Cd₄MgSe₅ in I4̄m2, tetragonal, fixed MgCd₄S₅ cell by HSE -> calculated smallest direct gap 2.208 eV
CrIr₃ in Pm3̄m, cubic, +3% axial strain along [111] at fixed cross-section by r²SCAN (remark: without LO-TO splitting) -> highest zone-center phonon 196 cm-1
AlAu₃Zn₂ in Cmmm, orthorhombic, at 7.5 GPa by r²SCAN -> density of states within about 0.2 eV of the Fermi level 0.195 states/eV per atom
Al₅P₃Sb₂ in R3m, rhombohedral by optB88-vdW -> hole mass (harmonic mean over directions) 0.261 m_e
W2NiAl3 in R-3m, on the lattice of Ta2NiAl3 by r²SCAN (remark: without LO-TO splitting) -> highest zone-center phonon 563 cm-1
AlAsInP in R3m, rhombohedral, at 3 GPa by PBEsol on HSE06 bands+SOC -> electron mobility at 300 K (mean over directions) 400.4 cm²/(V s), electron mobility at 300 K (in the basal plane) 355.7 cm²/(V s), electron mobility at 300 K (along c) 489.6 cm²/(V s), hole mobility at 300 K (mean over directions) 213.2 cm²/(V s), hole mobility at 300 K (in the basal plane) 266.7 cm²/(V s), hole mobility at 300 K (along c) 106.1 cm²/(V s)
Ge₂LaPdSi in I4mm, tetragonal, (100) in-plane biaxial strain of -2% by HSE -> volume 19 Å³/atom
InLuO₂Y in I4mm, tetragonal by GGA-PBEsol -> calculated band gap 0.0 eV
GeMg₄O₈Si in P3m1, trigonal by HSE -> calculated smallest direct gap 5.917 eV
Zr4Zn3In in P4/mmm, on the lattice of Zr4Au3In by HSE -> calculated band gap 0.0 eV
AuPtRhSc in Pmmm, orthorhombic by GGA-PBEsol -> density of states within about 0.2 eV of the Fermi level 0.799 states/eV per atom, mean Fermi velocity 3.274 10⁵ m/s, shear modulus (Hill average) 90.82 GPa, Young's modulus (Hill average) 236.3 GPa, Poisson's ratio (Hill average) 0.301, longitudinal speed of sound in a polycrystal 4.715 km/s
HfInRu₂ in Fm3̄m, cubic by rSCAN (remark: doubtful: it includes the strain energy of another functional's geometry) -> formation energy -0.5 eV/atom
MgZn5Se6 in P3m1 by LDA -> volume 22 Å³/atom
Rh2Ni in Immm by r²SCAN -> density of states within about 0.2 eV of the Fermi level 1.612 states/eV per atom, mean Fermi velocity 2.784 10⁵ m/s, shear modulus (Hill average) 122.2 GPa, Young's modulus (Hill average) 317.7 GPa, Poisson's ratio (Hill average) 0.300, longitudinal speed of sound in a polycrystal 6.101 km/s
strontium disilicide in P6₃mc, hexagonal, fixed BaSi₂ cell by GGA-PBEsol (remark: doubtful) -> resistivity from phonons at 300 K (in the basal plane) 40.74 μΩ cm, resistivity from phonons at 300 K (along c) 31.73 μΩ cm, electron-phonon coupling constant λ 0.148, electrons' mean free path at 300 K 19.37 nm
BCu₂GaS₄ in I4̄2m, tetragonal by r²SCAN (remark: doubtful) -> static dielectric constant 10